Calculated properties

## monoclinic MoSnS<sub>4</sub> [P2/m], on the lattice of SnMoSe4
rev-vdW-DF2 results
mean distance to the closest neighbouring atom: 2.478 Å
mean S-site bond distance (CN = 3): 2.587 Å

## monoclinic AlGa<sub>5</sub>N<sub>6</sub> [Cm], +4.5% biaxial strain in the (100) plane, other dimensions held
DFT-PBE results
mean distance to the closest neighbouring atom: 1.988 Å
d<sub>min</sub>(Al–first shell): 1.936 Å
largest Al–ligand distance in the first coordination shell: 1.989 Å

## MnRu4 [R-3m], on the lattice of MnFe4
DFT-PBEsol results
mean distance to the closest neighbouring atom: 2.365 Å
mean Ru-site bond distance (CN = 12): 2.425 Å

## trigonal Al<sub>2</sub>GaYN<sub>4</sub> [P3m1], on the lattice of InGaAl2N4
DFT-PBEsol results
mean distance to the closest neighbouring atom: 1.926 Å
mean Y-site bond distance (CN = 4): 2.144 Å

## rhombohedral ZnCdSe<sub>2</sub> [R3m], +4.5% biaxial strain in the (0001) plane, other dimensions held
DFT-PBEsol results
mean distance to the closest neighbouring atom: 2.552 Å
d<sub>min</sub>(Zn–first shell): 2.472 Å
largest Zn–ligand distance in the first coordination shell: 2.596 Å

## tetragonal TiCu<sub>4</sub>S<sub>4</sub> [I-42m], -4.5% biaxial strain in the (001) plane, other dimensions held
DFT-PBEsol results
mean distance to the closest neighbouring atom: 2.212 Å
d<sub>min</sub>(Ti–first shell): 2.253 Å
largest Ti–ligand distance in the first coordination shell: 2.253 Å

## tetragonal Ni<sub>6</sub>PtFe [P4/mmm], +3% uniaxial strain along [100], other dimensions held
DFT-PBEsol results
mean distance to the closest neighbouring atom: 2.475 Å
d<sub>min</sub>(Pt–first shell): 2.549 Å
largest Pt–ligand distance in the first coordination shell: 2.590 Å

## tetragonal Sn<sub>5</sub>CdO<sub>6</sub> [P4mm], on the lattice of MgSn5O6
PBE+D3(BJ) results
mean distance to the closest neighbouring atom: 2.226 Å
mean Cd-site bond distance (CN = 4): 2.209 Å

## TiN, +5.4% shear strain between [110] and [001]
DFT-PBE results
mean distance to the closest neighbouring atom: 2.125 Å
d<sub>min</sub>(N–first shell): 2.125 Å
largest N–ligand distance in the first coordination shell: 2.125 Å

## hexagonal In<sub>9</sub>NiCoK [P-6m2], +2.4% biaxial strain in the (10-10) plane, other dimensions held
DFT-PBEsol results
mean distance to the closest neighbouring atom: 2.802 Å
d<sub>min</sub>(In–first shell): 2.518 Å
largest In–ligand distance in the first coordination shell: 3.270 Å

## monoclinic Sn<sub>5</sub>Si<sub>2</sub>C<sub>3</sub> [Cm], on the lattice of Ge5Si2C3
DFT-PBEsol results
mean distance to the closest neighbouring atom: 2.030 Å
Sn-site bond distance averaged over the first neighbor shell: 2.506 Å

## trigonal Ga<sub>4</sub>TeSe<sub>3</sub> [P-3m1], +2.25% shear strain between [11-20] and [0001]
r²SCAN+D3(BJ) results
mean distance to the closest neighbouring atom: 2.469 Å
d<sub>min</sub>(Ga–first shell): 2.422 Å
largest Ga–ligand distance in the first coordination shell: 2.602 Å

## GeSb<sub>2</sub>S<sub>4</sub>, 2D sheet
DFT (LDA) results
mean distance to the closest neighbouring atom: 2.614 Å
thickness between the outermost atoms: 9.711 Å
cell length a: 3.769 Å
S-site bond distance averaged over the first neighbor shell: 2.721 Å

## orthorhombic La<sub>4</sub>N<sub>2</sub>Se<sub>3</sub> [Pnnm], on the lattice of La4N2S3
DFT-PBE results
mean distance to the closest neighbouring atom: 2.568 Å
Se-site bond distance averaged over the first neighbor shell: 3.022 Å

## cubic NiCo<sub>3</sub>Fe<sub>4</sub> [Im-3m], +2% uniaxial strain along [111], other dimensions held
DFT-PBE results
mean distance to the closest neighbouring atom: 2.467 Å
d<sub>min</sub>(Fe–first shell): 2.467 Å
largest Fe–ligand distance in the first coordination shell: 2.510 Å

## trigonal GeSi<sub>14</sub>C [P3m1], +1.6% uniaxial strain along [11-20], other dimensions held
DFT-PBEsol results
mean distance to the closest neighbouring atom: 2.274 Å
d<sub>min</sub>(Si–first shell): 1.929 Å
largest Si–ligand distance in the first coordination shell: 2.403 Å